Compound	Symmetry	Case	Theory	Remark	Result
non-crystalline In–Ga–Zn oxide with [In]:[Ga]:[Zn] = 5:1:3	-	O atom (of a hydroxyl; neighbours Zn at 1.98 Å (which has 4 O), In at 2.23 Å (6 O); H at 0.980 Å; 0.98 Å from the defect) at interstitial H (charge -1; as a hydroxyl; nearest metals Zn at 2.4 Å, Zn at 2.5 Å, In at 2.7 Å, In at 3.0 Å and Zn at 3.1 Å)	r2SCAN ΔSCF	a learned potential made the glass; it may ionize in a larger cell; metals trap two of the electrons, and in HSE06 such forms are almost never as stable as charge +1; without the cell's charged background, about 0.2 eV higher per unit of positive charge	ΔEB(O 1s) with respect to the pristine-film O average 0.56 eV
amorphous InGaO_x (In/Ga = 1/2)	-	O atom (neighbours Ga at 1.86 Å (which has 4 O), In at 2.09 Å (5 O), Ga at 2.12 Å (5 O), In at 2.26 Å (6 O)), pristine, quenched model 4	LAK ΔSCF on r2SCAN geometries	not checked against measurements; a learned potential made the glass	ΔEB(O 1s) with respect to the pristine-film O average -0.18 eV
non-crystalline In–Ga–Zn oxide with [In]:[Ga]:[Zn] = 1:2:1	-	O atom (neighbours Ga at 1.85 Å (which has 4 O), Ga at 1.86 Å (4 O), Zn at 2.00 Å (4 O); 3.36 Å from the defect) at an O vacancy (charge +2; the missing O was bonded to 2 Ga and 1 Zn; nearest metals Zn at 2.1 Å, Ga at 2.3 Å, Ga at 2.9 Å, Ga at 3.0 Å and Zn at 3.7 Å)	r2SCAN ΔSCF	not checked against measurements; a learned potential made the glass; without the cell's charged background, about 0.2 eV higher per unit of positive charge	ΔEB(O 1s) with respect to the pristine-film O average 0.14 eV
amorphous GaZnO_x (Ga/Zn = 1/2)	-	O atom (neighbours Zn at 1.93 Å (which has 4 O), Zn at 1.98 Å (4 O), Zn at 2.05 Å (5 O), Zn at 2.15 Å (4 O); 2.5 Å from the defect) at interstitial H (charge -1; as H on metal; nearest metals Zn at 1.6 Å, Zn at 1.7 Å, Zn at 2.0 Å, Zn at 2.7 Å and Zn at 3.4 Å)	HSE06 ΔSCF on r2SCAN geometries	not checked against measurements; a learned potential made the glass; usually not the lowest form at this charge; without the cell's charged background, about 0.2 eV higher per unit of positive charge	ΔEB(O 1s) with respect to the pristine-film O average -1.29 eV
m-HfO2(010) between Mo(110) electrodes	-	O atom (bonded to 2 Hf at 2.08 to 2.10 Å and 2 Mo at 2.15 to 2.23 Å; 2.9 Å from the defect's centre; 1.8 Å into the monoclinic HfO2(010) from the electrode's outer plane) at N on O's site (1.4 Å outside the electrode's outer plane) in a stack	LAK ΔSCF on r2SCAN geometries	atoms' shifts narrowly missed their lab check; one small model of the interface	O 1s core-level shift relative to the same atom in the defect-free structure 0.10 eV
ordered Hf0.5Zr0.5O2	Pc, No. 7	Y_Zr-Ga_Hf associate, polar orthorhombic phase, Hf and Zr in alternate (001) planes, charge 0, atom: O with 1 O at 1.50 Å, 1 Ga at 1.94 Å and 1 Zr at 2.32 Å, 1.9 Å from the defect	HSE06 ΔSCF on r2SCAN geometries	such values missed their lab check	O 1s XPS chemical shift vs. the equivalent site in the defect-free crystal 2.81 eV; O 1s XPS chemical shift vs. the mean of all oxygen sites in the defect-free crystal 2.57 eV
Hf0.5Zr0.5O2 (orthorhombic, (100) orientation) on SiO2 (amorphous)	-	O atom (bonded to 1 H at 0.98 Å, 1 Si at 1.64 Å and 1 Hf at 2.30 Å; bonded to the added H; 0.7 Å into the amorphous SiO2 from the interface) at an O vacancy with added H (charge +3; 1.4 Å into the amorphous SiO2 from the interface) in a stack	PBEsol ΔSCF on HSE06 geometries	atoms' shifts narrowly missed their lab check; one small model of the interface; the alloy is an ordered stand-in; includes a wider rearrangement of the stack; atoms move off their sites; the passivant doesn't stay bonded at the defect; includes this model's interface dipole	O 1s core-level shift from the average line within undefected orthorhombic-phase Hf0.5Zr0.5O2 3.11 eV; initial-state part of the O 1s shift relative to the mean line inside the orthorhombic Hf0.5Zr0.5O2 without the defect 1.73 eV; screening part of the O 1s XPS chemical shift, measured from the mean line position within the orthorhombic Hf0.5Zr0.5O2 with the defect absent 1.38 eV
amorphous ZrO2 on amorphous SiO2	-	O atom (bonded to 1 H at 0.96 Å and 3 Zr at 2.24 to 2.50 Å; bonded to the added H; 1.8 Å into the amorphous ZrO2 from the interface) at interstitial H (charge +1; 0.9 Å into the amorphous ZrO2 from the interface) in a stack	r2SCAN ΔSCF on HSE06 geometries	atoms' shifts narrowly missed their lab check; one small model of the interface; includes a wider rearrangement of the stack	O 1s core-level shift relative to the same atom in the defect-free structure 1.96 eV
non-crystalline In–Ga–Zn oxide with [In]:[Ga]:[Zn] = 3:2:1	-	hydroxyl's O at interstitial H (charge +1)	r2SCAN ΔSCF	a learned potential made the glass; without the cell's charged background, about 0.2 eV higher per unit of positive charge; some sites include a lasting rearrangement of the glass	O 1s XPS binding energy shift from the oxygen average of the defect-free film, mean of the 4 sites coordinated to 2 In and 1 Zn 1.30 eV; O 1s XPS binding energy shift from the oxygen average of the defect-free film, mean of the 5 sites coordinated to 1 In and 1 Ga 1.55 eV
HfO2/SiO2 gate stack on Si0.75Ge0.25(001) biaxially strained to Si	-	O atom (bonded to 2 Si at 1.59 to 1.66 Å with an angle of 150°; 2.5 Å from the defect's centre; 1.0 Å into the amorphous SiO2 from the Si0.75Ge0.25/SiO2 interface at the channel's upper face) at an O vacancy with added F (charge -1; 0.6 Å into the amorphous SiO2 from the Si0.75Ge0.25/SiO2 interface at the channel's upper face) in a stack	r2SCAN ΔSCF on HSE06 geometries	atoms' shifts narrowly missed their lab check; one small model of the interface; the alloy is an ordered stand-in	O 1s core-level shift relative to the same atom in the defect-free structure -0.46 eV
amorphous InGaZnO4 of low density (4.75 g/cm³)	-	hydroxyl's O at interstitial H (charge +1)	r2SCAN ΔSCF	a learned potential made the glass; without the cell's charged background, about 0.2 eV higher per unit of positive charge; some sites aren't minima in HSE06; some sites include a lasting rearrangement of the glass	O 1s BE shift vs. the defect-free film's O mean (average of 33 sites) 1.70 eV; shift in O 1s core-electron binding energy (ΔCEBE) from the O average of the film without defects, minimum of 33 sites 0.92 eV; maximum ΔEB(O 1s) over 33 sites, referenced to the mean for O in the defect-free film 2.30 eV
amorphous ZrO2/amorphous Al2O3 heterostructure	-	O atom (bonded to 4 Zr at 2.06 to 2.38 Å; 3.3 Å from the defect's centre; 2.6 Å into the amorphous ZrO2 from the interface) at interstitial H (charge +1; 2.4 Å into the amorphous ZrO2 from the interface) in a stack	r2SCAN ΔSCF on HSE06 geometries	atoms' shifts narrowly missed their lab check; one small model of the interface	O 1s core-level shift relative to the same atom in the defect-free structure 0.35 eV
m-HfO2	-	Cu_i-Lu_Hf associate, charge -2, atom: O with 1 Cu at 2.07 Å, 2 Hf at 2.08 to 2.10 Å, 1 Lu at 2.20 Å and 1 O at 2.52 Å, 2.1 Å from the defect	HSE06 ΔSCF on r2SCAN geometries	such values missed their lab check	O 1s XPS chemical shift vs. the equivalent site in the defect-free crystal -0.95 eV; O 1s XPS chemical shift vs. the mean of all oxygen sites in the defect-free crystal -1.21 eV
cubic Sc2O3	-	Zr_Sc-Zr_Sc associate, charge -2, on the Sc site with 6 O at 2.08 to 2.16 Å, atom: O with 2 Sc at 2.01 to 2.15 Å and 2 Zr at 2.04 to 2.14 Å, 2.0 Å from the defect	HSE06 ΔSCF on r2SCAN geometries	such values missed their lab check	ΔEB(O 1s) relative to the perfect crystal -0.22 eV
amorphous InGaO_x (In/Ga = 3/1)	-	O atom (of those within 4 Å) whose 1s level changes most at an O vacancy (charge 0)	LAK ΔSCF on r2SCAN geometries	not checked against measurements; a learned potential made the glass; some sites may ionize in a larger cell; some sites aren't minima in HSE06; some sites include a lasting rearrangement of the glass	O 1s BE shift vs. the defect-free film's O mean (average of 28 sites) -0.02 eV; shift in O 1s core-electron binding energy (ΔCEBE) from the O average of the film without defects, minimum of 28 sites -1.58 eV; maximum ΔEB(O 1s) over 28 sites, referenced to the mean for O in the defect-free film 0.64 eV; 1σ spread of the O 1s core-level binding-energy shift over 28 sites 0.41 eV; O 1s XPS binding energy shift from the oxygen average of the defect-free film, mean of the 10 sites coordinated to 2 In and 1 Ga -0.04 eV; O 1s XPS binding energy shift from the oxygen average of the defect-free film, mean of the 3 sites coordinated to 2 In and 2 Ga 0.12 eV
amorphous SiO2/amorphous InGaZnO4 heterostructure	-	O atom (bonded to 1 Si at 1.63 Å and 2 In at 2.19 to 2.44 Å; 3.4 Å from the defect's centre; 1.8 Å into the amorphous InGaZnO4 from the interface) at an O vacancy with added N (charge -1; 1.3 Å into the amorphous InGaZnO4 from the interface) in a stack	HSE06 ΔSCF	atoms' shifts narrowly missed their lab check; one small model of the interface	O 1s core-level shift relative to the same atom in the defect-free structure -0.57 eV